Ga2S3 (space group R-3c) by GGA-PBE → ρ 4.179 g/cm3, mean distance to the closest neighbouring atom 2.415 angstrom, lattice parameter a 6.210 angstrom, c 16.82 angstrom, average distance from the Ga site to its 6 nearest neighbors 2.491 angstrom [expt.: Ga2S3 (Cc): density 3.7 g/cm³]
Cs2Ni3P2I2 (space group Fmm2) by GGA-PBEsol → m_e* 0.77 m_e
Mg3Al4 (space group C2/m), +1% biaxial strain in the (001) plane by LDA → density of states at the Fermi level 0.390 states/eV per atom, strain energy per atom 1.225 meV per atom, avg. in-plane stress (+ = tension) 0.920 GPa
PtGe (space group P-3m1), on the lattice of SnGe by SCAN → D(E) averaged from about 0.2 eV below to about 0.2 eV above E_F 0.474 states/eV per atom
In2GaAlS6 (space group P-6m2) by GGA-PBEsol → c13 48.32 GPa, c33 152.5 GPa, c44 40.05 GPa, ν_H 0.338, longitudinal wave velocity of the polycrystalline aggregate 5.428 km s⁻¹, polycrystalline transverse sound velocity 2.685 km s⁻¹
ScC2 (space group P6/mmm) by GGA-PBE → cell volume per atom 8 Å3/atom
beta-quartz SiO2, +2% biaxial strain in the (10-10) plane by non-SCC DFTB (tight binding) → strain energy per atom 6.989 meV per atom, avg. in-plane stress (+ = tension) 4.288 GPa
CdZnTe2 (space group R3m), at 0.5 GPa by revPBE → computed minimum vertical band gap 0.762 eV
Cs3NbO8 (space group I-42m) by GGA-PBE (remark: doubtful) → hole eff. mass (directional harmonic avg.) 5.046 m_e
SnSiO4 (space group P2_1) by GGA-PBE → average distance from the Sn site to its 4 nearest neighbors 1.975 angstrom
YSc2N3 (space group Immm), at 6 GPa by r²SCAN (remark: without LO-TO splitting) → highest-frequency Γ mode without LO–TO splitting 575 cm⁻¹
3C-AlN, -2% biaxial strain in the (111) plane by MEAM (force field) → lowest Γ-point phonon frequency excluding acoustic modes (imaginary reported as negative) 835.1 cm⁻¹
Cu2CN2 (space group I4/mmm), -2.25% biaxial strain in the (100) plane by vdW-DF-cx → lowest Γ-point phonon frequency excluding acoustic modes (imaginary reported as negative) 67.37 cm⁻¹
Al3PAsSb (space group P3m1), +2% uniaxial strain along [11-20] by GGA-PBE (remark: without LO-TO splitting) → highest-frequency Γ mode without LO–TO splitting 414 cm⁻¹
Pd3Nb2Se8 (space group Pbam), +2% biaxial strain in the (001) plane by GGA-PBEsol → cell volume per atom 23 Å3/atom
TaCoW2 (space group F-43m) by GGA-PBEsol (remark: not the ground state) → bulk modulus B 262 GPa